Simulation summary

Task: estimate the r2SCAN+rVV10//rev-vdW-DF2 result for the reaction Co(iPr-dad)2* → Co(CH3CH(CH3)NCHCNCH(CH3)CH3)(iPr-dad)* + H* on Si-terminated CoSi2(111) precovered with 4.0 CH3 per nm² (1.49 nm² cell, iPr-dad: 1,4-diisopropyl-1,4-diazabutadiene) (remark: the same calculation in rev-vdW-DF2 missed its lab check on clean surfaces' barriers; the layer rearranges into a higher form than its reference, and a lower one may exist; any barrier to entering the layer is left out).
Answer: transition-state energy relative to the gas-phase reactant -0.24 eV

Q: What does PBEsol on HSE06 geometries give for a pair made of an yttrium-for-aluminum substitution and a zirconium-for-aluminum substitution in α-Al2O3 in R-3c (charge 0, spin 1/2, about C3 symmetry, nucleus: O with 3 Al at 1.83 to 1.98 Å and 1 Zr at 2.05 Å, 2.05 Å from the atom with the most spin, mean of 3 alike) (remark: the sign means little, as η is near 1)?
A: The nuclear quadrupole coupling constant of ¹⁷O is 2.52 MHz.

Q: What does DD-PBE0 on HSE06 geometries give for Pt on Si's site in zinc-blende SiGe in F-43m (an ordered alloy, charge +1, spin 1/2, about C3v symmetry, nucleus: Ge with 3 Si at 2.39 to 2.42 Å and 1 Pt at 2.43 Å, 2.43 Å from the atom with the most spin, mean of 3 alike) (remark: sensitive to the k-mesh)?
A: The spin-up minus spin-down electron count in the atom's Voronoi cell is 0.038 electrons.

Q: What does ωB97M-V/SMD//B3LYP-D4 give for hydrolysis of the Si–O bond in the SiO2 cluster model Si(OSiH3)(OH)2-OSiH3 by H2O in aqueous solution (1 further explicit water, in pure water, associative path) (remark: this method missed its lab check)?
A: The ΔG‡(25 °C, largest rise from reactants or any earlier minimum) is 112.3 kJ/mol and the log10 k (Eyring, per bond, k in s⁻¹, 25 °C, pure water) is -6.9.

Task: estimate the r2SCAN+rVV10 on rescaled rev-vdW-DF2 geometries result for subsurface interstitial P under the Al/Ni-terminated NiAl(110) surface (1.4 P atoms/nm², most stable site 2.15 to 4.3 Å deep) (remark: the same calculation in rev-vdW-DF2 missed its lab check on pure metals; a host atom moved far off its site; metastable, as a structure with a displaced host atom lies lower).
Answer: E_abs(P) vs. PH3(g) − 3/2 H2(g) (exothermic if < 0) 3.28 eV and energy with respect to surface-adsorbed P 4.28 eV

Q: What does HSE06 ΔSCF on r2SCAN+rVV10 geometries give for an F atom (bonded to Si, and to Hf of the surface; F-Si 1.69 Å, F-surface Hf 2.34 Å; one of 2 alike) of intact adsorbed SiF4 on bare monoclinic-phase HfO2 (001) substrate (coverage 0.95 per nm²) (remark: not checked against measurements; the surface is metastable, as it has a lower form; at best metastable, as a reacted form is lower; a bond of the surface opens)?
A: The F 1s core-electron binding energy shift (ΔCEBE) relative to F bound to Si in an isolated SiF4 molecule is -2.55 eV.

Task: estimate the r2SCAN+rVV10 result for HBr on the fully C–H terminated 4H-SiC(000-1) surface (coverage 1.02 per nm², intact).
Answer: adsorbate net charge from Bader analysis -0.01 e and adsorption-induced change in vacuum level, ΔE_vac 0.35 eV

Q: What does DD-RSH-CAM give for a titanium-for-aluminum substitution in ordered In0.25Al0.75P in P-43m (an ordered alloy)?
A: The nearest-neighbor Ti-P distance (charge state +1) is 2.39 angstrom, the Δr(Ti) from the lattice site, q = +1 is 0.01 angstrom, the nearest-neighbor Ti-P distance (charge state 0) is 2.46 angstrom, the Δr(Ti) from the lattice site, q = 0 is 0.01 angstrom, the nearest-neighbor Ti-P distance (charge state -1) is 2.51 angstrom and the Δr(Ti) from the lattice site, q = -1 is 0.01 angstrom.

Task: estimate the HISS result for C on Si's site with added F near the interface of SiO2 on the polar faces of 4H-SiC (3.2 Å into the 4H-SiC from interface 1, the Si face, (0001), of 4H-SiC against SiO2) (remark: one site in one model; its depth differs with its charge; not checked against measurements).
Answer: passivation reaction energy referenced to F2 molecules, with the Fermi level at midgap of 4H-SiC (negative = exothermic) -0.37 eV and HF-based passivation reaction energy with 1/2 H2 by-product (negative if exothermic), Fermi energy at mid-gap of 4H-SiC 2.67 eV

Q: What does PBEsol give for the band of the rock of CH3 bonded to N (mixed with the antisymmetric N-C stretch of CH3 bonded to N; the 3rd highest in wavenumber of 4 such; 6 modes per cell) at the reacting site after the step C-H* + Hf(NMe2)4 → C-Hf(NMe2)3* + HNMe2 on hydrogen-terminated diamond (111) surface with one H on each surface C (0.9 nm² cell) (remark: not checked against measurements; the product may have lower forms; rough, from few k-points)?
A: The IIR per cell (in-plane, x + y) is 11 km/mol.

Task: estimate the r2SCAN+rVV10 result for the band of the umbrella of CH3 bonded to Si (3 modes per cell) at the reacting site before the step O-SiMe3* + Si2Cl6 → O-Si(SiCl3)Cl2* + SiMe3Cl (earlier: SiMe3(NMe2) binds at O-H and loses NMe2 as HNMe2; SiCl3 = trichlorosilyl) on (101) surface of α-cristobalite SiO2 with 4.9 Q³ silanols/nm² (1.6 nm² cell) (remark: such values missed their lab check in r2SCAN+rVV10).
Answer: minimum harmonic wavenumber among the band's modes 1268 cm^-1 and max. harmonic freq. in the band 1279 cm^-1

Task: estimate the rev-vdW-DF2 result for an ordered monolayer of the alkyne C8H6 (Ge-H* + R-C≡CH → Ge-CH=CHR*, R = phenyl) on Ge(111), with one H on each top Ge atom (3.61 molecules per nm², 2 per cell) (remark: this kind of calculation missed its lab check).
Answer: SAM thickness (uncoated surface's top atom to molecules' top atom, H atoms excluded) 6.9 angstrom